DFT (LDA) run on ZrS in P63/mmc finished: calculated band-gap energy = 0.0 eV [expt.: ZrS (NaCl type, Fm-3m): band gap = 0 eV (a metal, no gap)]
DFT-PBE run on cubic Na3Sb, (110) slab, 5.3 Å film finished: surface energy = 0.3 J m-2
DFT (r2SCAN) run on ordered ZnS0.8Se0.2 in No. 44, (100) slab, 7.7 Å film finished: surface energy = 0.5 J m-2
DFT-PBEsol run on CaCdO8S2 in No. 38, (010) slab, 10.4 Å film finished: calculated minimum direct energy gap = 3.701 eV
DFT (LDA) run on MnNiZn2 in No. 123, (110) slab, 5.6 Å film finished: total magnetic moment per atom = 0.7 μB per atom
DFT-PBEsol run on FeCo3PtNi3 in P-4m2 finished: unit-cell parameter a = 3.554 Å, unit-cell edge length c = 7.063 Å, ρ_calc = 11.24 g cm⁻³, average nearest-neighbor distance = 2.472 Å, mean interatomic distance between iron and its 12 nearest neighbouring atoms = 2.477 Å
r²SCAN+D4 run on ordered InSb0.5As0.5 in No. 115 finished: volume = 31 Å^3/atom
RPBE run on ordered In0.5Ga0.5N in No. 26, neutral In vacancy, 32-atom cell, from the pure elements (remark: doubtful: it includes the strain energy of another functional's geometry) finished: E_form = 5.1 eV
optB88-vdW run on Si4GeC3 in P-43m (remark: doubtful) finished: near-Fermi-level density of states (DOS, window half-width ≈ 0.4 eV) = 0.080 states/eV per atom
PBE+D3(BJ) run on ZrSSe in P-3m1, sheet, 4 layers finished: E_vac − E_VBM = 5.7 eV
HSE06@PBE run on N2SiZn in No. 156, (11-20) slab, 7.7 Å film finished: E_vac − E_VBM = 6.2 eV
DFT-PBE run on ordered Cd0.4Zn0.6Se0.8Te0.2 in No. 44, (100) slab, 8.5 Å film finished: average nearest-neighbor distance = 2.518 Å, extent of the slab's atomic coordinates along the surface normal = 7.141 Å, shortest interatomic distance = 2.429 Å
DFT (r2SCAN) run on B2 RuSc finished: bulk modulus = 151 GPa
DFT (r2SCAN) run on Heusler MnNi2Sb in Fm-3m, (110) surface, 8.4 Å film finished: calculated band-gap energy = 0.0 eV
DFT (r2SCAN) run on calcite-type BGaO3, Zn-for-B substitution, 1 in 8 finished: net spin magnetization integrated over the cell = 1 μB, largest on-site spin moment = 0.190 μB
DFT-PBE run on rutile O2Ru, (100) slab, 8.9 Å film finished: near-Fermi-level density of states (DOS, window half-width ≈ 0.2 eV) = 0.547 states/eV per atom